Compound; Symmetry; Case; Theory; Remark; Calculated bandgap [eV]; measured
HfSSe; P3m1; -; rev-vdW-DF2; -; 0.7; -
cadmium(II) fluoride; P4_2/mnm; -; HSE06; -; 4.9; CdF2 (Fm-3m): band gap = 8.0 eV (approximate)
Cd3SeTe2; P3m1; -; vdW-DF-cx; -; 0.4; -
InGaAl2Sb4; P3m1; P3m1 order with 20% unlike pairs; PBEsol+D3(BJ); doubtful: so small a gap may close between the k-points; 0.0; -
HfSiC2; P6_3mc; -; LAK; -; 1.6; -
α-germanium(IV) nitride; -; +2% uniaxial strain along [0001], other dimensions held; HSE06@PBE; -; 3.2; -
SiGeO4; P2_12_12; -; HSE06@PBE; -; 4.8; -
molybdenum(VI) oxide; -; 2D form, +2% biaxial strain in its plane; PBEsol; doubtful; 1.9; -
Li5In4; P-3m1; +2.4% uniaxial strain along [11-20], other dimensions held; PBEsol; -; 0.0; -
ScSi2NbTe8; Cm; -0.75% uniaxial strain along [010]; AM05; -; 0.0; -
In4ScAlN6; P3m1; at 20 GPa; LDA; -; 0.9; -
HfZrGeSiO8; I-4; +2.25% uniaxial strain along [100], other dimensions held; HSE06@PBE; -; 5.9; -